crystal; symmetry; case; functional; remark; result
SiHCH2CHCH2* ⟶ SiCH2CHCH2* + H* at the Ni-terminated (100) facet of δ-phase Ni2Si (lattice constants b < a < c); -; -; r²SCAN+rVV10//rev-vdW-DF2; the same calculation in rev-vdW-DF2 missed its lab check; forward barrier Ea,fwd, referenced to the adsorbed reactant 0.28 eV
isolated system of one neutral neon atom and one neutral germanium atom; -; lowest-energy electronic solution found, vs. two non-interacting atoms; scalar-relativistic CCSD(T); "not checked against measurements; less sure, as one determinant describes the pair poorly"; two-body interaction energy at 0.7 Å separation 230.0 eV
interstitial Ir in a-SiN:H with 20 at.% H; -; q = +1, EF = Eg/2 above the VBM, average of the lowest-energy sites of all cells; r²SCAN; "not checked against measurements; the glass is a bond-switching model; the glass settled further in some cells"; "insertion energy relative to bulk Ir 2.05 eV; solution energy relative to a free Ir atom -5.06 eV"
OH-terminated amorphous SiO2 (4.1 OH nm⁻²); -; "etch step (*O)2SiCl2 + HF(g) → (*O)SiCl2F + *OH (HF breaking the Si-O back bond; once the site has reacted with 1 HCl), reacting Si: initial d(Si-O) = 1.60, 1.61 Å, d(Si-Cl) = 2.02, 2.04 Å, 1.61 Å bond broken, 1.45 nm² supercell"; HSE06-D3(BJ)//r²SCAN+rVV10 with a CCSD(T) cluster correction; "not checked against measurements; one patch of a glass that a learned potential made; one site of one small amorphous model; the surface is metastable, as it has a lower form"; "adsorption energy E_ads before reaction (negative = exothermic) -0.62 eV; reaction energy from separated reactants to product -0.60 eV"
exchange reaction ZnCl2(g) + SiH2Cl2(g) → ZnHCl(g) + SiHCl3(g); -; -; PBE0-D3(BJ)//ωB97X-D3(BJ); not checked against measurements; ΔrH(298 K) 16.5 kJ mol⁻¹
amorphous InGaZnO4; -; "O atom (of a hydroxyl; neighbours Ga at 1.89 Å (which has 5 O), In at 2.08 Å (5 O); H at 1.013 Å; 1.01 Å from the defect) at interstitial H (charge +1; as a hydroxyl; nearest metals Ga at 2.5 Å, In at 2.6 Å, In at 2.7 Å, In at 2.9 Å and Ga at 2.9 Å)"; r²SCAN with half a core hole; "such values missed their lab check; a learned potential made the glass; includes a lasting rearrangement of the glass"; "ΔE_onset (O K-edge XAS, relative to the same atom without the defect) 1.49 eV; O K-edge absorption centroid shift relative to the same atom without the defect 1.63 eV"
monolayer MoS2, after adsorbing 8.6 O per nm²; -; reaction 1/2 O2(g) → O(surface), 1.40 nm² cell; RPBE//r²SCAN+rVV10; "not checked against measurements; a rebuilt layer, which a real surface needn't reach"; "average reaction energy from zero to this coverage -0.91 eV; coverage-averaged reaction energy, 5.7 nm⁻² → this coverage -1.22 eV"
the gas-phase dissociative electron attachment e⁻ + GeMeF → GeF + CH3⁻; -; -; CCSD(T)//ωB97X-D3(BJ); not checked against measurements; thermodynamic threshold energy at 0 K 2.73 eV
wurtzite Al0.67Sc0.33N(0001) film sandwiched between N-terminated TaN(111) electrodes under short-circuit conditions; -; single-domain film of 8 cation layers, zigzag-chain ordering of the minority cation, abrupt interfaces, rocksalt TaN coherently strained to the film; RPBE on r²SCAN+rVV10 geometries; "the same calculation in HSE06 missed its lab check; the electrode is strained by up to 5.4%; an electrode reconstructed"; "electron injection barrier at the electrode from which the polarization points away 1.21 eV; electron barrier height for polarization directed toward the interface 1.14 eV; hole Schottky barrier height with polarization pointing away from the interface 1.79 eV; φBp at the interface where P points from the film into the electrode 1.85 eV"
gaseous ZrCl(OH)2; -; name: chlorodihydroxozirconium; binary-encounter-Bethe (BEB) theory on Hartree-Fock orbitals with an ωB97M-V threshold; "not checked against measurements; Hartree-Fock's electronic state may differ from DFT's"; "ionization rate constant Kiz for Maxwellian electrons at Te = 2 eV 5.6e-16 m³/s; ionization rate constant Kiz for Maxwellian electrons at Te = 3 eV 3.2e-15 m³/s; ionization rate constant Kiz for Maxwellian electrons at Te = 5 eV 1.7e-14 m³/s; ionization rate constant Kiz for Maxwellian electrons at Te = 10 eV 7.9e-14 m³/s"
C (carbon); Fd-3m; B_i migration, path: the lowest for long-range travel, charge -1; HSE; the same calculation in r2SCAN missed its lab check; "pressure derivative of the migration barrier, dE_m/dP -0.7 Å³; strain derivative of the migration barrier for biaxial strain in the (001) plane (tensile positive), minimum over orientations -249 meV/%; strain derivative of the migration barrier for biaxial strain in the (001) plane (tensile positive), maximum over orientations 244 meV/%; lowest (signed) strain coefficient of the migration energy among orientations, under uniaxial tension along [110] -150 meV/%; maximum strain derivative of the migration barrier over orientations, uniaxial stress along [110] (tensile strain positive) 203 meV/%"
Ti at the Σ19 symmetric tilt grain boundary of bcc Mo with boundary plane (116) and tilt axis [1-10]; -; one impurity atom per 0.61 nm²; GGA-PBEsol; only its sign in r2SCAN was checked against measurements; solute-induced change in the work of separation per solute atom in the Rice-Wang model, lowest-energy site on either fracture surface (negative = embrittling) -0.15 eV
isolated system of one neutral strontium atom and one neutral palladium atom; -; for the lowest-energy unrestricted determinant found; scalar-relativistic Hartree-Fock; unlike r2SCAN's; "net number of unpaired electrons at 0.35 Å 2; net number of unpaired electrons at 0.5 Å 2; net number of unpaired electrons at 0.7 Å 0.00"
freestanding (101)-oriented monoclinic HfO2 (P21/c) thin film with a thickness of 8 cation layers; -; nothing adsorbed on either face; r²SCAN+rVV10; not checked against measurements; "average bond length d_avg in cation layer 1 from the surface (mean of both sides of the slab) 2.021 angstrom; average bond length d_avg in cation layer 2 from the surface (mean of both sides of the slab) 2.106 angstrom; average bond length d_avg in cation layer 3 from the surface (mean of both sides of the slab) 2.122 angstrom; average bond length d_avg in cation layer 4 from the surface (mean of both sides of the slab) 2.124 angstrom"
polar orthorhombic (Pca21) Hf0.5Zr0.5O2 with Ga on 6.25% of the cation sites and compensating vacancies on 1.56% of the O sites; -; (001) film at 0% biaxial strain, one quasi-random Hf15Zr15Ga2O63 cell, lowest unconstrained path found for polarization reversal in 32 formula units; HSE06 on r²SCAN+rVV10 geometries; not checked against measurements; energy barrier to polarisation reversal, ΔEb 25.2 meV per formula unit
cubic zinc-blende GaN with 16.7% of the cations substituted by Ca and 16.7% by Zr; -; cell and ions relaxed to zero stress, single Ga32Ca8Zr8N48 SQS cell; r²SCAN; not checked against measurements; a 4.703 angstrom
addition MoO2I2(g) + NH3(g) → Mo(NH2O)(OH)I2(g); -; -; CCSD(T)//ωB97X-D3(BJ); "not checked against measurements; part of the path wasn't followed, so the barrier may be higher; its basis overbinds saddles with such heavy atoms, so the barrier is probably too low"; H(TS) − H(separated reactants) at 298 K for triplet step 1 of 2 299.1 kJ mol⁻¹
dangling bond of Si3≡Si• type near the Si(001)/HfSiO4 interface; -; 0.5 Å into the Si from interface 2, the lower (001) face of Si against HfSiO4, total charge +1, reaction: Si-H + H on an anion → bare Si + H2; r²SCAN; "one path at one site in one model; the H2 is bound to the site; the same calculation in HSE06 missed its lab check"; transition state (TS) energy with the noninteracting neutral dangling bond, H2 gas molecule and Si valence-band-edge hole as the reference 0.13 eV
gaseous WCl5(NCO); -; name: pentachloro(isocyanato)tungsten; ωB97M-V without VV10//ωB97X-D3(BJ); -; total dipole moment 0.62 D
gas-phase electron-impact dissociative ionization e + ZrH2Cl → ZrH2⁺ + Cl + 2e; -; -; PBE0-D3(BJ)//ωB97X-D3(BJ); "not checked against measurements; a structure keeps a stray imaginary mode"; thermodynamic threshold energy at 0 K 12.28 eV
surface-hydroxylated (0001) α-Al2O3 (areal density of bridging OH = 15.3 nm⁻²); -; "surface Al atom (bonded to 5 O, and to N of the adsorbate; 1.2 Å below the adsorbate-free surface's top heavy atom) beside the adsorbed product of the step OH* + aniline → NHPh* + H2O, surface coverage 0.73 nm⁻²"; PBEsol ΔSCF on r²SCAN+rVV10 geometries; "its calibration, in a metal, may not carry over; the product may have lower forms"; binding energy Eb of the aluminum 2p3/2 level with respect to the vacuum level of the surface without adsorbates (calibrated to one measured line) 77.47 eV
one strontium atom on an unsupported 1H-MoS2 monolayer with two neighbouring sulfur vacancies on the upper side; -; -; rev-vdW-DF2 on r²SCAN+rVV10 geometries; the same calculation in r2SCAN+rVV10 missed its lab check; "adsorption energy at the most stable site, relative to the isolated atom (positive = bound) 3.81 eV; transition-state energy relative to the isolated atom, for passage through the sheet 4.03 eV; energy relative to an adatom on the pristine sheet at its deepest site -2.63 eV; energy at the through-sheet saddle point with respect to an adatom on the defect-free sheet 5.21 eV"
lone iridium adatom on suspended monolayer 1H-MoSe2 with one oxygen dopant replacing an Se atom of the upper face; -; -; rev-vdW-DF2 on r²SCAN+rVV10 geometries; "not checked against measurements; a trap on the path costs more to leave; from below, a trap on the path costs more to leave"; "energy barrier for penetration through the sheet from above, measured from the landing site 0.77 eV; ΔE‡ for upward passage through the sheet, relative to the landing site on the lower face 1.11 eV"
amorphous In-Ga-Zn oxide (In:Ga:Zn = 3:1:2); -; "Zn atom (bonded to 3 O; to 4 O without the defect; 3.76 Å from the defect) at interstitial H (charge -1; as a hydroxyl; nearest metals Ga at 2.3 Å, In at 2.7 Å, In at 2.7 Å, Zn at 3.1 Å and In at 3.2 Å)"; LAK on r²SCAN geometries; "such values missed their lab check; a learned potential made the glass; metals trap two of the electrons, and in HSE06 such forms are almost never as stable as charge +1; includes a lasting rearrangement of the glass"; ⁶⁷Zn quadrupolar coupling constant C_Q 15.9 MHz
SiH3OCH3 on Si-terminated NbSi2(10-12); -; -; detailed balance with unit sticking on r²SCAN+rVV10//rev-vdW-DF2; "the same calculation in rev-vdW-DF2 missed its lab check on binding energies; some starts fell apart, so it may be short-lived"; "log₁₀ of the desorption rate coefficient in s⁻¹ at 200 °C 5.0; log₁₀ of the desorption rate coefficient in s⁻¹ at 300 °C 7.3; log₁₀ of the desorption rate coefficient in s⁻¹ at 400 °C 8.8"
dissociative electron capture by gaseous BHF2 to give BHF + F⁻; -; -; r²SCAN-D4//ωB97X-D3(BJ); not checked against measurements; thermodynamic threshold energy at 0 K 3.96 eV
amorphous In-Ga oxide (In:Ga = 2:1); -; "O atom (bonded to 1 In and 2 Ga; 2.60 Å from the defect) at interstitial H (charge -1; as H on metal; nearest metals In at 1.9 Å, In at 1.9 Å, Ga at 2.5 Å, Ga at 2.6 Å and In at 3.2 Å)"; r²SCAN; "such values missed their lab check; a learned potential made the glass; usually not the lowest form at this charge; includes a lasting rearrangement of the glass"; "C_Q (e²qQ/h) of ¹⁷O 5.61 MHz; quadrupolar asymmetry 0.34"
gas-phase reaction Si2Cl6 + HF → Si(SiCl3)FCl2 + HCl; -; -; r²SCAN-D4//PBE0-D3(BJ); -; ΔH_rxn at 298 K -45.1 kJ mol⁻¹
Ruddlesden-Popper-type Sr2TiO4 with lead substituting for 4 of the strontium atoms in 4 formula units; -; lowest arrangement found, stress-free, space group P21/m, the ideal Ruddlesden-Popper cell's axes a ≤ b, single domain at 0 K and fixed strain; GGA-PBEsol; the same calculation in r2SCAN+rVV10 missed its lab check; "orientationally averaged static dielectric constant 37.4; total (electronic + ionic) dielectric constant along a 60.6; static εr along b 25.0; static relative permittivity along the c axis 26.7"
near-interface O vacancy at Al2O3 on cation-terminated In0.5Ga0.5As(001); -; 0.8 Å into the amorphous Al2O3 from interface 2, the lower cation-terminated (001) face of In0.5Ga0.5As against Al2O3, at a site bonded to 1 Al + 1 Ga + 1 In; HSE; "one site in one model; one charge is only metastable; includes a wider rearrangement of the stack; this method missed its lab check"; "ET,vert(-1→-2) − EV(In0.5Ga0.5As) 1.34 eV; relaxation energy after the vertical transition from charge -1 to -2 0.36 eV; ET,vert(-2→-1) − EV(In0.5Ga0.5As) 0.59 eV; relaxation energy after the vertical transition from charge -2 to -1 0.39 eV; mass-weighted displacement ΔQ between charge states -1 and -2 3.9 amu^½ Å"
epsilon-titanium hydride; -; r2SCAN-relaxed structure; HSE; -; average Fermi velocity 4.68 ×10⁵ m/s
the reaction CH2CCH* → CH2C* + CH* on Ru(0001); -; -; r²SCAN+rVV10//rev-vdW-DF2; the same calculation in rev-vdW-DF2 missed its lab check; forward barrier Ea,fwd, referenced to the adsorbed reactant 0.80 eV